DFT results

Crystal, Symmetry, Case, Functional, Result
marcasite-type ruthenium diarsenide, Pnnm, -, SevenNet-l3i5 (machine-learned potential), lowest optical phonon at the zone centre (negative if imaginary) 84.32 cm⁻¹
L10 PtNi, P4/mmm, at 4 GPa, PBEsol, lowest optical phonon at the zone centre (negative if imaginary) 200.5 cm⁻¹
ordered ZnS0.5Se0.5, P3m1, -, LDA, lowest optical phonon at the zone centre (negative if imaginary) 59.48 cm⁻¹; mean electronic relative permittivity 6.655; long-wavelength refractive index (mean over directions) 2.580
WMo2, P-3m1, "+3.6% biaxial strain in the (0001) plane, other dimensions held", EAM (force field), lowest optical phonon at the zone centre (negative if imaginary) 144.4 cm⁻¹
ordered Mo0.5W0.5O3, P4mm, "biaxial ε∥ = -0.8%, (001) plane", PBE, lowest optical phonon at the zone centre (negative if imaginary) -357.9 cm⁻¹
NaZnP (sodium zinc phosphide), P4/nmm, "[001] axis strained by +3%, remaining dimensions unchanged", PBEsol, lowest optical phonon at the zone centre (negative if imaginary) 108.5 cm⁻¹
PbHgSe2 (lead mercury selenide), R-3m, -, PET-MAD-S 1.6 (machine-learned potential), lowest optical phonon at the zone centre (negative if imaginary) 47.17 cm⁻¹
LaYTi2O6 (lanthanum yttrium titanium oxide), I-42m, -, MACE-MPA-0 (machine-learned potential), lowest optical phonon at the zone centre (negative if imaginary) -122.9 cm⁻¹